Simulation summary

Formula, Symmetry, Theory, Remark, Energy of mixing from Cs2SrZn2Se4 and Cs2SrZn2S4 in the C2/m structure [meV/atom]
Cs2SrZn2Se3S, Cm, HSE06, doubtful: it includes the strain energy of another functional's geometry, 8.332